Simulation summary

tetragonal SrTiO3(001) (SrO termination), hydroxylated: 3.3 nm⁻² OH bridging two Sr, 3.3 nm⁻² lattice OH, etch step *Ti + *OH + HF(g) + NH3(g) → *Ti-F + H2O(g) + NH3(g) (HF turning OH into H2O, with NH3 as the proton's relay, with its F going to Ti), periodic surface cell, 1.21 nm² in area; r²SCAN+rVV10 (remark: the surface is metastable, as it has a lower form); length of the newly formed Ti-F bond in the product 2.12 Å
Si–Si bond cleavage by water in the Si cluster model Si(SiH3)(OH)2-SiH3 in the aqueous phase, competing associative path, not the lowest found, 4 extra explicit waters, pure water; PBE0-D3(BJ)/SMD//B3LYP-D4 (remark: this method missed its lab check); overall free-energy barrier ΔG‡ (25 °C, largest climb from the reactants or any earlier minimum) 85.8 kJ/mol
HfO2 in Pca21, C on O's site next to Y on Hf's site, charge 0, spin 1/2, on the O site with 4 Hf at a mean 2.18 Å, about C1 symmetry, nucleus: Hf with 6 O at 2.06 to 2.24 Å and 1 C at 2.38 Å, 2.38 Å from the atom with the most spin; r²SCAN on HSE06 geometries (remark: the electron may be partly the host's own; the isotropic part lacks core polarization); isotropic hyperfine coupling constant of ¹⁷⁷Hf 65.5 MHz; dipolar ¹⁷⁷Hf hyperfine coupling constant T (A∥ = a_iso + 2T) 6.41 MHz
Zn2SiO4 (amorphous), reaction Si-O + HCl → Si-Cl + H-O of one molecule with one Si-O bond, product, representative 1.61 Å bond, attacked Si with 4 O neighbours, leaving O with 1 Si + 2 Zn neighbours at 108° and 143° to the bond; r²SCAN+rVV10 (remark: a learned potential made the glass; other bonds change too; the molecule falls apart with no barrier; the attacked bond doesn't fully break); q_Bader(attacked Si) 3.21 e; atoms-in-molecules (AIM) net charge of the leaving oxygen -1.43 e; partial charge (Bader) on the molecule's Cl -0.62 e; atoms-in-molecules (AIM) net charge of the transferred hydrogen 0.63 e
SiH3(NMe2) adsorbed on TiN(111), with a full layer of F in the places of the next N, not dissociated, surface concentration 1.08E14 cm-2; r²SCAN+rVV10 (remark: an idealized termination); net Bader charge of the adsorbate 0.04 e; ΔΦ_ads -0.12 eV
bare (100)-oriented silicon surface with asymmetric dimers in a primitive (2×2) pattern, C atom (in C4H12NSi; bonded to 3 H and C; one of 2 alike) of reacted SiH2(NEt2)2 (split into C4H12NSi (on Si) and C4H10N (on Si)), at a coverage of 0.42/nm²; HSE06 ΔSCF on r²SCAN+rVV10 geometries (remark: not checked against measurements; other products may be lower); ΔE_B(C 1s) versus C bonded to 3 H and C in H2Si(NEt2)2 vapour -0.01 eV
amorphous Si3N4 with surface densities of 4.3 F per nm² and 4.3 NH per nm², surface Si atom (bonded to 4 N, and to N of the adsorbate; 1.5 Å below the adsorbate-free surface's top heavy atom) beside intact adsorbed HNMe2, at a coverage of 0.86/nm²; PBEsol ΔSCF on r²SCAN+rVV10 geometries (remark: its lab check passed, but had no case like this; one small patch, and a learned potential made the glass; the surface is metastable, as it has a lower form); binding energy E_b of the silicon 2p3/2 level with respect to the vacuum level of the surface without adsorbates (calibrated to one measured line) 106.90 eV; Si 2p3/2 CLS relative to the substrate component 0.04 eV
Cu2O (cuprous oxide) in Pn-3m, pair made of a Cl atom occupying an O lattice site and H in an interstitial position (Cl_O–H_i), q = -2; r2SCAN meta-GGA; Bader charge of one Cu atom 2.9 Å from the defect center (higher value of the 2 types at that distance) 0.58 e; Bader effective charge of an individual O atom at a distance of 3.2 Å from the defect center -1.10 e; 2-atom average of the Cu net atomic charge (Bader) at 4.2 Å from the defect center 0.59 e; 2-atom average of the Cu net atomic charge (Bader) at 4.4 Å from the defect center 0.18 e; 2-atom average of the Cu net atomic charge (Bader) at 4.5 Å from the defect center 0.58 e; Bader effective charge of an individual O atom at a distance of 4.9 Å from the defect center -1.10 e
reaction Cu(hfac)(cod)* → Cu(CF3C(O)CC(CF3)O)(cod)* + H* on Al-terminated θ-CuAl2(001) precovered with 1.6 hfac per nm², 1.83 nm² cell, cod: 1,5-cyclooctadiene, hfac: hexafluoroacetylacetonate; rev-vdW-DF2 (remark: this method missed its lab check on clean surfaces' barriers; the surface itself rearranges; the layer rearranges into a higher form than its reference, and a lower one may exist); E_TS relative to the gas-phase reactant -0.34 eV
amorphous InGaZnO_x (In/Ga/Zn molar ratio 1/4/1), In atom (bonded to 6 O; 3.66 Å from the defect) at an O vacancy (charge +2; the missing O was bonded to 1 In, 2 Ga and 1 Zn; nearest metals In at 2.4 Å, Ga at 2.5 Å, Zn at 2.7 Å, Ga at 2.8 Å and Zn at 3.2 Å); r2SCAN meta-GGA (remark: such values missed their lab check, which had only other elements; a learned potential made the glass; includes a lasting rearrangement of the glass); QCC C_Q for In-115 -78 MHz; EFG asymmetry parameter η 0.85
amorphous In-Ga-Zn oxide (In:Ga:Zn = 3:2:1), Ga atom (bonded to 6 O; 3.91 Å from the defect) at an O vacancy (charge 0; the missing O was bonded to 1 In, 2 Ga and 1 Zn; nearest metals Ga at 1.8 Å, In at 1.8 Å, Zn at 2.5 Å, Ga at 2.5 Å and Ga at 3.5 Å); r2SCAN meta-GGA (remark: not checked against measurements; a learned potential made the glass; with the core hole its sign may differ); ΔE_B(Ga 1s, initial state) with respect to the pristine-film Ga average -0.12 eV; Ga 1s binding energy shift without final-state effects, relative to the same atom in the absence of the defect 0.01 eV
the gas-phase oxidative addition IrH(PF3)3 + CH3OH → IrH2(CH3O)(PF3)3; PBE0-D3(BJ)//ωB97X-D3(BJ) (remark: the same calculation in ωB97M-V missed its lab check on transition metals' reaction enthalpies; a species has a lower, rearranged form; strong spin-orbit coupling is left out; a species is a high-lying triplet, not what would really form); ΔH_rxn at 298 K 243.4 kJ/mol